{"compound": "Ge2 Sc2 Se5", "space_group": "P-3m1", "method": "r2SCAN+rVV10", "formation energy [eV/atom]": -1.1}
{"compound": "Ag1 Ni2 Sn1", "space_group": "Fm-3m", "system": "-1.5% uniaxial strain parallel to [111]", "method": "WC", "density of states within about 0.2 eV of the Fermi level [states/eV per atom]": 0.544, "mean Fermi velocity [10⁵ m/s]": 6.371}
{"compound": "niobium arsenide", "space_group": "I4_1md", "system": "+3.6% uniaxial strain parallel to [001]", "method": "DFT-PBE", "remark": "doubtful: the k-mesh, or the interpolation on it, may be too coarse", "lowest optical phonon at the zone centre (negative if imaginary) [cm⁻¹]": 139.4}
{"compound": "ordered W0.25Mo0.75Te2", "space_group": "Pm", "system": "external pressure of 8 GPa", "method": "PBE+D3(BJ)", "longest distance from W to its first shell of neighbours [Å]": 2.815, "change in volume [%]": -9.981}